Calculated properties

1. PtRhO4 [Cmmm]: r2SCAN meta-GGA magnetic moment 0.15 Bohr magnetons per atom
2. SrFeBP2O8(OH)2 [C2/c]: r2SCAN+U formation energy per atom -2.40 eV per atom
3. C14H16O3S [P-1]: r2SCAN+rVV10 sulfur 3p occupation number per atom 4.0, S 3p-band center vs. VBM (occupied states) -2.51 eV
4. PtSe2Br6 [P-1]: r2SCAN+rVV10 shifted to the HSE06 gap static index of refraction (electronic only) 2.41, ε∞ 5.81, real part of the complex refractive index at 589 nm 2.70, birefringence Δn at long wavelengths 0.481, birefringence Δn at 589 nm 0.762, threshold energy for direct absorption of 1 per micrometer 2.45 eV
5. SrNiCr2O8 [R-3]: HSE06 hybrid DFT calculated minimum direct band gap 3.67 eV
6. La3BeScS7 [P6_3]: r2SCAN meta-GGA average volume of lanthanum atoms by Bader partitioning 21.3 Å3, average volume of beryllium atoms by Bader partitioning 2.1 Å3, average volume of scandium atoms by Bader partitioning 9.6 Å3, average volume of sulfur atoms by Bader partitioning 28.8 Å3
7. NpRu2Si2 [I4/mmm]: r2SCAN meta-GGA formation energy per atom -0.86 eV per atom
8. Ba2SrMg [P4mm]: r2SCAN meta-GGA magnetic moment 0.06 Bohr magnetons per atom
9. Ca3InN3 [Cmcm]: r2SCAN meta-GGA electron m* (∥ a) 0.19 mₑ, electron effective mass along [010] 0.29 mₑ, effective electron mass in the c direction 0.44 mₑ
10. La3MgFe8 [R3m]: r2SCAN meta-GGA magnetic moment 1.43 Bohr magnetons per atom
11. CrMoF6 [R-3]: r2SCAN+U Curie temperature 31 K, T_MFA 41 K, ΘCW -33 K, magnon band width 7.6 meV
12. Ni3VS4 [P-43m]: HSE06 hybrid DFT size of the largest magnetic moment inside any nickel atomic sphere 0.94 μ_B, size of the largest magnetic moment inside any vanadium atomic sphere 0.13 μ_B
13. Hf2TaIn [P4/mmm]: r2SCAN meta-GGA worst-axis resistivity scaling figure of merit ρ0 × λ 21.7 ×10⁻¹⁶ Ω m²
14. HfZrCo [Fddd]: r2SCAN meta-GGA PDOS(EF) of hafnium 5d orbitals per eV per atom of Hf 0.93, PDOS(EF) of zirconium 4d orbitals per eV per atom of Zr 1.07, PDOS(EF) of cobalt 3d orbitals per eV per atom of Co 0.54
15. LaPd2GaSi [P4/nmm]: r2SCAN meta-GGA hyperbolic bandwidth 0.00 eV, interband ε2 averaged over 800–2500 nm 33
16. Ca4PtCu [C2/c]: r2SCAN meta-GGA hyperbolic bandwidth 0.00 eV, interband ε2 averaged over 800–2500 nm 38